First-principles data

r²SCAN+rVV10 on rev-vdW-DF2 geometries predicts that an ordered monolayer of C6H6O (R-OH → RO* + ½ H2, R = phenyl) on clean copper (111) surface (coverage 5.21 molecules nm⁻², 2 per surface cell) (remark: this kind of calculation missed its lab check; such changes were mostly too negative) has a work function difference (coated minus uncoated) of -0.97 eV.